DFT results

According to r²SCAN+rVV10, the etch step (*N)2(*NH)SnF + HF(g) → (*N)2SnF2···*NH2 (HF adding across the Sn-N back bond (to *NH); Sn in place of the reacting Si atom) on β-Si3N4(0001) with 6.0 NH2 and 6.0 NH per nm² (1.50 nm² cell) has a length of the new Sn-F bond in the product of 2.00 Å and a length of the new N-H bond in the product of 1.04 Å.